{"formula": "hcp Ru", "sg": "P63/mmc", "xc": "r2SCAN meta-GGA", "electronic density of states near the Fermi level (within about 0.2 eV) [states/eV per atom]": 0.758, "mean Fermi velocity ⟨vF⟩ [10⁵ m/s]": 7.134}
{"formula": "GeInSbSe4", "sg": "I-4m2", "xc": "DFT (PBEsol)", "electronic density of states near the Fermi level (within about 0.2 eV) [states/eV per atom]": 0.227}
{"formula": "ZrTiSi2", "sg": "Pmn2_1", "xc": "DFT-LDA", "electronic density of states near the Fermi level (within about 0.2 eV) [states/eV per atom]": 0.312}
{"formula": "TaRu2Al", "sg": "P4/mmm", "xc": "DFT (PBEsol)", "electronic density of states near the Fermi level (within about 0.2 eV) [states/eV per atom]": 0.226, "mean Fermi velocity ⟨vF⟩ [10⁵ m/s]": 4.929}
{"formula": "AuAg2Sn3", "sg": "Fmm2", "case": "uniaxial [100] strain of -2%", "xc": "PBE+D3(BJ)", "electronic density of states near the Fermi level (within about 0.2 eV) [states/eV per atom]": 0.347, "strain energy [meV per atom]": 2.582, "longitudinal stress in uniaxial tension (+) or compression (−) [GPa]": -1.911}
{"formula": "CuZr", "sg": "Pm-3m", "case": "uniaxial [110] strain of +1%", "xc": "r2SCAN meta-GGA", "electronic density of states near the Fermi level (within about 0.2 eV) [states/eV per atom]": 1.362, "mean Fermi velocity ⟨vF⟩ [10⁵ m/s]": 2.932}
{"formula": "VSnS4", "case": "nanosheet", "xc": "r2SCAN meta-GGA", "electronic density of states near the Fermi level (within about 0.2 eV) [states/eV per atom]": 0.203, "spin polarization near EF [%]": 94.63, "maximum local spin moment [μB]": 1.063}
{"formula": "Heusler MnNi2Sn", "sg": "Fm-3m", "case": "uniaxial [110] strain of +2%", "xc": "DFT (PBE)", "electronic density of states near the Fermi level (within about 0.2 eV) [states/eV per atom]": 0.626, "mean Fermi velocity ⟨vF⟩ [10⁵ m/s]": 4.472, "spin polarization near EF [%]": -26.55, "maximum local spin moment [μB]": 3.656}
{"formula": "GaSb (gallium antimonide)", "sg": "R-3m", "case": "at 2 GPa", "xc": "revTPSS", "electronic density of states near the Fermi level (within about 0.2 eV) [states/eV per atom]": 0.495, "mean Fermi velocity ⟨vF⟩ [10⁵ m/s]": 13.69}
{"formula": "PdAu", "sg": "R-3m", "xc": "r2SCAN meta-GGA", "electronic density of states near the Fermi level (within about 0.2 eV) [states/eV per atom]": 0.575, "mean Fermi velocity ⟨vF⟩ [10⁵ m/s]": 5.476}
{"formula": "ScVSe2Te2", "sg": "P-6m2", "case": "biaxially strained by +1% in the (0001) plane", "xc": "PBE+D3(BJ)", "electronic density of states near the Fermi level (within about 0.2 eV) [states/eV per atom]": 0.547, "spin polarization near EF [%]": -28.73, "maximum local spin moment [μB]": 0.882, "strain energy [meV per atom]": 1.370, "mean in-plane stress σ∥ (positive = tensile) [GPa]": 0.995}
{"formula": "Zr2CN", "sg": "P4/mmm", "case": "cell parameters taken from Nb2CN", "xc": "DFT (PBE)", "electronic density of states near the Fermi level (within about 0.2 eV) [states/eV per atom]": 0.227}
{"formula": "Sn3C2Ge", "sg": "I-4m2", "xc": "PBE+D3(BJ)", "remark": "doubtful", "electronic density of states near the Fermi level (within about 0.2 eV) [states/eV per atom]": 0.104}
{"formula": "MnFePd3Ni3", "sg": "Pmmm", "case": "uniaxial [010] strain of +1.6%", "xc": "DFT-LDA", "electronic density of states near the Fermi level (within about 0.2 eV) [states/eV per atom]": 0.764, "spin polarization near EF [%]": -36.86, "maximum local spin moment [μB]": 3.608}
{"formula": "Ga2CO", "sg": "P3m1", "case": "at 10 GPa", "xc": "LAK", "electronic density of states near the Fermi level (within about 0.2 eV) [states/eV per atom]": 0.097}
{"formula": "cubic Laves phase lanthanum dialuminide", "xc": "DFT (PBE)", "electronic density of states near the Fermi level (within about 0.2 eV) [states/eV per atom]": 0.647, "polycrystalline shear modulus in the Voigt-Reuss-Hill approximation [GPa]": 46.66, "Young's modulus (Voigt–Reuss–Hill average) [GPa]": 113.6, "elastic stiffness coefficient c11 [GPa]": 138.2, "elastic stiffness coefficient c12 [GPa]": 31.24, "elastic stiffness coefficient c44 [GPa]": 42.59, "expt.": "C11 144 GPa"}
{"formula": "hcp aluminum", "sg": "P6_3/mmc", "xc": "r2SCAN+rVV10", "electronic density of states near the Fermi level (within about 0.2 eV) [states/eV per atom]": 0.390, "mean Fermi velocity ⟨vF⟩ [10⁵ m/s]": 15.03, "polycrystalline shear modulus in the Voigt-Reuss-Hill approximation [GPa]": 30.71, "Young's modulus (Voigt–Reuss–Hill average) [GPa]": 82.74, "elastic stiffness coefficient c11 [GPa]": 143.9, "elastic stiffness coefficient c12 [GPa]": 66.52, "expt.": "Al (Fm-3m): Young's modulus 70 GPa (thin rod); Al (fcc, Fm-3m): shear modulus 26.2 GPa"}
{"formula": "VMn", "sg": "Pm-3m", "case": "sheared by +1.8% between the [001] and [110] axes", "xc": "TPSS", "remark": "doubtful", "electronic density of states near the Fermi level (within about 0.2 eV) [states/eV per atom]": 0.316}
{"formula": "3R-CaSi2", "sg": "R-3m", "case": "+1.2% biaxial strain in the (0001) plane", "xc": "DFT (PBE)", "electronic density of states near the Fermi level (within about 0.2 eV) [states/eV per atom]": 0.237, "mean Fermi velocity ⟨vF⟩ [10⁵ m/s]": 4.085, "strain energy [meV per atom]": 3.075, "mean in-plane stress σ∥ (positive = tensile) [GPa]": 1.779}
{"formula": "delta1-molybdenum mononitride", "xc": "DFT (PBE)", "electronic density of states near the Fermi level (within about 0.2 eV) [states/eV per atom]": 0.565, "mean Fermi velocity ⟨vF⟩ [10⁵ m/s]": 6.068, "E − E(P63mc) [meV per atom]": 95.60}
{"formula": "GeSiCSn", "sg": "P3m1", "xc": "DFT-LDA", "electronic density of states near the Fermi level (within about 0.2 eV) [states/eV per atom]": 0.418, "mean Fermi velocity ⟨vF⟩ [10⁵ m/s]": 7.810}
{"formula": "CoNi3B2", "sg": "Fmm2", "case": "biaxially strained by -0.75% in the (001) plane", "xc": "DFT (PBE)", "electronic density of states near the Fermi level (within about 0.2 eV) [states/eV per atom]": 0.738, "spin polarization near EF [%]": -15.88, "maximum local spin moment [μB]": 0.653, "strain energy [meV per atom]": 1.488, "mean in-plane stress σ∥ (positive = tensile) [GPa]": -3.436}
{"formula": "ZrSiGe2", "sg": "Pmm2", "xc": "rSCAN", "remark": "doubtful", "electronic density of states near the Fermi level (within about 0.2 eV) [states/eV per atom]": 0.304, "mean Fermi velocity ⟨vF⟩ [10⁵ m/s]": 6.713}
{"formula": "NiAgCu2", "sg": "R-3m", "xc": "DFT (PBEsol)", "electronic density of states near the Fermi level (within about 0.2 eV) [states/eV per atom]": 0.539, "mean Fermi velocity ⟨vF⟩ [10⁵ m/s]": 5.427, "spin polarization near EF [%]": -12.24, "maximum local spin moment [μB]": 0.162, "Drude plasma energy ħω_p averaged over directions [eV]": 6.269, "Drude plasma frequency for light polarized in the basal plane [eV]": 6.412}
{"formula": "NbMoS3Se", "sg": "P3m1", "xc": "DFT (PBE)", "electronic density of states near the Fermi level (within about 0.2 eV) [states/eV per atom]": 0.445}
{"formula": "β-Ti3Au", "case": "biaxially strained by -0.8% in the (001) plane", "xc": "DFT (PBEsol)", "electronic density of states near the Fermi level (within about 0.2 eV) [states/eV per atom]": 0.943, "strain energy [meV per atom]": 2.377, "mean in-plane stress σ∥ (positive = tensile) [GPa]": -2.609}
{"formula": "Sn3Ge5", "sg": "P3m1", "xc": "DFT-LDA", "electronic density of states near the Fermi level (within about 0.2 eV) [states/eV per atom]": 0.141}
{"formula": "L12 Pt3Ag", "case": "biaxially strained by +1% in the (110) plane", "xc": "DFT (PBEsol)", "electronic density of states near the Fermi level (within about 0.2 eV) [states/eV per atom]": 0.891, "strain energy [meV per atom]": 3.406, "mean in-plane stress σ∥ (positive = tensile) [GPa]": 3.545}
{"formula": "Mn3Ni3Sn2", "sg": "Pm", "xc": "r2SCAN meta-GGA", "electronic density of states near the Fermi level (within about 0.2 eV) [states/eV per atom]": 0.512, "spin polarization near EF [%]": -9.36, "maximum local spin moment [μB]": 3.769}
{"formula": "BaCaSb4", "sg": "Pm", "case": "(001) plane strained biaxially by +1.6%, remaining dimensions unchanged", "xc": "DFT (PBE)", "remark": "doubtful", "electronic density of states near the Fermi level (within about 0.2 eV) [states/eV per atom]": 0.223}
{"formula": "SnSi4CGe4", "sg": "Cm", "xc": "GFN1-xTB (tight binding)", "electronic density of states near the Fermi level (within about 0.2 eV) [states/eV per atom]": 0.085}
{"formula": "Fe7Co", "sg": "C2/m", "case": "-1.5% uniaxial strain along [001]", "xc": "DFT (PBE)", "electronic density of states near the Fermi level (within about 0.2 eV) [states/eV per atom]": 0.795, "spin polarization near EF [%]": 27.44, "maximum local spin moment [μB]": 2.422, "strain energy [meV per atom]": 2.186, "longitudinal stress in uniaxial tension (+) or compression (−) [GPa]": -4.142}